{"formula": "Be2SnGeAs4", "sg": "I-4", "xc": "r2SCAN shifted to the HSE06 gap", "n_⊥c (λ = 589 nm)": 3.99, "refractive index for 589 nm light polarised parallel to the c-axis": 3.80}
{"formula": "Rb2CuTaS4", "sg": "Fddd", "xc": "r2SCAN+rVV10 shifted to the HSE06 gap", "index of refraction along a at a wavelength of 589 nm": 2.36, "refractive index along the b axis at 589 nm": 2.17, "refractive index for 589 nm light polarised parallel to the c-axis": 2.13}
{"formula": "Sr3Mg2Cu2Sb4", "sg": "P-3m1", "xc": "r2SCAN+rVV10 shifted to the HSE06 gap", "n_⊥c (λ = 589 nm)": 4.05, "refractive index for 589 nm light polarised parallel to the c-axis": 3.64}
{"formula": "RhPS", "sg": "Pca21", "xc": "r2SCAN shifted to the HSE06 gap", "index of refraction along a at a wavelength of 589 nm": 4.33, "refractive index along the b axis at 589 nm": 4.37, "refractive index for 589 nm light polarised parallel to the c-axis": 4.31}